DFT results

crystal & space group & method & average distance from the Cl site to its 2 nearest neighbors [Å] \\
\hline
CdCl₃ & C2, no. 5 & DFT-PBEsol & 2.407 \\
SrHOCl & C2/m & DFT (r2SCAN) & 2.863 \\
InSeO₃Cl & P2₁/m, no. 11 & DFT-PBEsol & 2.547 \\